monoclinic hafnia, Sc–Ti complex (Sc_Hf–Ti_Hf), charge 0, spin 1/2, about C1 symmetry, nucleus: Hf with 7 O at 2.05 to 2.23 Å, 2.23 Å from the atom with the most spin by DFT-HSE06 (remark: a lower, rearranged state exists; the isotropic part lacks core polarization) => isotropic hyperfine coupling constant of ¹⁷⁷Hf -16.1 MHz, ¹⁷⁷Hf dipolar HFC A_dip (A∥ = A_iso + 2A_dip) -0.62 MHz